Calculated properties

tetragonal MnAgZn6 (#123) by DFT-r2SCAN → interband ε2 (3 eV) 14, interband ε2 (5 eV) 5.0
monoclinic La3Mg3Ni2 (#12) by DFT-r2SCAN → interband ε2 (0.5 eV) 66, interband ε2 (0.75 eV) 47, interband ε2 (1 eV) 41, interband ε2 (1.25 eV) 26, interband ε2 (1.5 eV) 21, interband ε2 (2 eV) 18